Within r²SCAN, 3R-RhAgO2 (T = 600 K) is found to have a 100 × F_cubic/F_harmonic at classical thermal displacements of 21, a four-phonon share of heat-carrying phonon scattering in per cent of 23 and a coherences' conductivity κ_C as a percentage of total lattice thermal conductivity of 1. MgCuAs (space group P4/nmm) was studied in r²SCAN, where its u_rms,∥c(Mg, 298 K) equals 0.100 Å, its u_rms,⊥c(Mg, 298 K) equals 0.114 Å, its u_rms,∥c(Cu, 298 K) equals 0.115 Å, its u_rms,⊥c(Cu, 298 K) equals 0.133 Å, its u_rms,∥c(As, 298 K) equals 0.089 Å and its u_rms,⊥c(As, 298 K) equals 0.093 Å.